Calculated properties

compound & symmetry & system & method & remark & result \\
\hline
orthorhombic Ni$_2$Si & Pnma, orthorhombic & atomic site-swapping disorder, long-range order parameter S = 0.51, with 1 fully ordered and 0 fully disordered & r2SCAN on PBEsol geometries & the lattice partly rebuilt itself on relaxing; a cell changed shape, which a film might not allow & approx. Si share of PDOS(E$_F$) 6 %; approx. Ni share of PDOS(E$_F$) 94 % \\
orthorhombic AlY & Cmcm, orthorhombic & atomic site-swapping disorder, long-range order parameter S = 0.00, with 1 fully ordered and 0 fully disordered & r2SCAN on PBEsol geometries & even the perfect host changes shape in PBEsol, so it may not keep this structure; the lattice partly rebuilt itself on relaxing; a cell changed shape, which a film might not allow & approx. Y share of PDOS(E$_F$) 91 %; approx. Al share of PDOS(E$_F$) 9 % \\
W & Im-3m & randomly placed interstitial C atoms, 12.0 per 100 lattice sites & r2SCAN on PBEsol geometries & - & approx. W share of PDOS(E$_F$) 98 %; approx. C share of PDOS(E$_F$) 2 % \\
TiC & Fm-3m & randomly placed O atoms on C sites, 5.8 per 100 lattice sites, or 12% of the C sites & r2SCAN on PBEsol geometries & - & approx. Ti share of PDOS(E$_F$) 81 %; approx. C share of PDOS(E$_F$) 16 %; approx. O share of PDOS(E$_F$) 2 % \\